DFT results

crystal	space group	theory	remark	ΔE_mix vs. I-43d Hf3As4 and I-43d Zr3As4 [meV/atom]
HfZr2As4	I-42d	rev-vdW-DF2	doubtful: it includes the strain energy of another functional's geometry	-0.420